Tetrakis(dimethylamido)hafnium adsorbed on a full inhibitor layer of 1,2-ethanedithiol (bound by ethanedithiol + OH* → C2H5S2* + H2O; 3.3 per nm²) on amorphous HfO2 with 6.7 OH per nm² (1.19 nm² cell, gas at 10 Pa) was studied in transition-state theory on ωB97M-V//r2SCAN+rVV10 (remark: not checked against measurements; one patch of a glass that a learned potential made; with estimated vibrations), where its log10 of the equilibrium fractional coverage by the intact molecule at 250 °C, ignoring reactions equals -7.3.